Relaxed structures from a DFT study of the reaction SiHCl3* → SiCl3* + H* on Ni/Si-terminated NiSi(111) precovered with 1.9 Me-amd per nm²

They can include metastable forms and reference structures, such as a clean host or a free molecule. Learned potentials proposed many of the starting structures, and made any amorphous part.

A slab (C12H27N6Ni56Si64), relaxed in rev-vdW-DF2 with the first 68 atoms held:
165
Lattice="12.7812 0 0 -2.3901 12.0786 0 0 0 27.5" pbc="T T F"
Si 12.391 1.375 6
Si 5.402 4.395 6
Si 11.195 7.415 6
Si 4.207 10.434 6
Ni 7.761 0.351 6.214
Ni 0.773 3.371 6.214
Ni 6.566 6.391 6.214
Ni -0.422 9.41 6.214
Si 2.795 2.331 6.349
Si 8.588 5.351 6.349
Si 1.6 8.37 6.349
Si 7.393 11.39 6.349
Si 8.068 2.721 6.425
Si 1.08 5.741 6.425
Si 6.873 8.76 6.425
Si -0.115 11.78 6.425
Ni 10.09 1.681 6.56
Ni 3.102 4.701 6.56
Ni 8.895 7.721 6.56
Ni 1.907 10.74 6.56
Si 5.46 0.657 6.774
Si 11.253 3.677 6.774
Si 4.265 6.697 6.774
Si 10.058 9.716 6.774
Ni 4.741 2.824 7.511
Ni 10.534 5.844 7.511
Ni 3.546 8.863 7.511
Ni 9.339 11.883 7.511
Ni 1.213 1.257 7.78
Ni 7.007 4.277 7.78
Ni 0.018 7.296 7.78
Ni 5.811 10.316 7.78
Si 7.483 0.404 8.517
Si 0.494 3.424 8.517
Si 6.288 6.443 8.517
Si -0.701 9.463 8.517
Ni 8.646 2.4 8.731
Ni 1.658 5.42 8.731
Ni 7.451 8.439 8.731
Ni 0.463 11.459 8.731
Si 10.668 1.36 8.866
Si 3.16 1.75 8.942
Si 3.68 4.379 8.866
Si 8.953 4.77 8.942
Si 9.473 7.399 8.866
Si 1.965 7.789 8.942
Si 2.485 10.419 8.866
Si 7.758 10.809 8.942
Ni 5.182 0.71 9.077
Ni 10.975 3.73 9.077
Ni 3.987 6.749 9.077
Ni 9.78 9.769 9.077
Si 6.345 2.706 9.291
Si -0.643 5.725 9.291
Si 5.15 8.745 9.291
Si -1.838 11.765 9.291
Ni -0.167 1.853 10.028
Ni 5.627 4.873 10.028
Ni -1.362 7.892 10.028
Ni 4.432 10.912 10.028
Ni 9.087 0.286 10.296
Ni 2.099 3.305 10.296
Ni 7.892 6.325 10.296
Ni 0.903 9.345 10.296
Si 8.368 2.453 11.033
Si 1.38 5.472 11.033
Si 7.173 8.492 11.033
Si 0.185 11.512 11.033
Ni 3.729 1.422 11.213
Ni 9.54 4.471 11.242
Ni 2.507 7.481 11.259
Ni 8.306 10.498 11.268
Si 5.767 0.392 11.389
Si 11.561 3.393 11.4
Si 4.511 6.399 11.404
Si 10.34 9.441 11.408
Si 2.836 9.855 11.433
Si 11.032 0.782 11.454
Si 4.014 3.799 11.51
Ni -0.96 5.756 11.545
Si 9.824 6.847 11.456
Ni 4.82 8.759 11.503
Ni 6.061 2.75 11.609
Ni -2.118 11.802 11.591
Si 7.265 4.713 11.705
Si 1.439 1.734 11.795
Si 0.222 7.753 11.874
Si 6.009 10.78 11.866
Ni 0.724 3.925 12.529
Ni 7.697 0.899 12.597
Ni 6.424 6.926 12.605
Ni -0.503 9.957 12.612
Ni 9.972 2.372 12.813
Ni 1.751 11.404 12.811
Ni 2.994 5.385 12.95
Ni 8.703 8.362 12.857
Si 3.397 1.381 13.585
Si 9.167 4.369 13.629
Si 2.259 7.454 13.635
Ni 3.369 9.521 13.649
Si 8.057 10.48 13.649
Ni 11.536 0.485 13.683
Ni 4.492 3.461 13.738
Ni 10.218 6.461 13.699
Si 5.46 8.654 13.708
Ni 6.853 4.468 13.84
Si -0.556 5.4 13.851
Si 10.663 8.853 13.928
Si 3.693 11.884 13.917
Ni 1.064 1.621 13.996
Si 6.349 2.263 14.027
Si 11.933 2.858 13.988
Si -1.718 11.43 13.984
Si 5 5.756 14.064
Si 9.355 0.728 14.244
Si 7.945 6.513 14.219
Ni -0.084 7.729 14.168
Si 1.158 9.698 14.23
Ni 5.749 10.864 14.184
Si 2.282 3.541 14.287
H 1.478 11.994 15.832
H 9.878 2.99 15.876
H 3.104 5.698 15.94
N 5.111 6.29 15.864
N 9.111 1.055 16.018
N 7.413 6.888 15.958
N 0.923 9.991 16.009
H 9.388 7.544 16.133
N -0.044 7.902 16.168
N 5.651 11.1 16.166
H 4.421 9.422 16.282
H -1.196 6.174 16.38
C 6.21 6.669 16.541
C 3.867 6.096 16.622
C 1.269 11.268 16.629
C 9.594 2.275 16.658
C 8.527 0.083 16.768
C 8.516 7.403 16.787
C 0.441 8.967 16.766
C -0.524 6.797 16.987
H 3.49 7.055 17.019
C 5.001 10.066 16.958
H 8.266 8.384 17.224
H 0.431 11.664 17.224
H 10.485 2.093 17.285
H 8.803 2.746 17.265
H 0.307 6.148 17.324
H 2.171 11.199 17.262
H 3.992 5.377 17.447
H 5.744 9.437 17.48
H 8.806 6.697 17.582
H 4.307 10.481 17.711
H -1.084 7.14 17.874
C 6.095 6.779 18.041
C 8.462 0.27 18.263
H 5.165 7.278 18.338
C 0.496 9.075 18.27
H 7.589 0.887 18.536
H 6.071 5.764 18.475
H 6.929 7.317 18.493
H 9.356 0.783 18.634
H 1.192 9.853 18.598
H 0.812 8.12 18.71
H -0.497 9.315 18.683
H 5.984 11.389 18.782
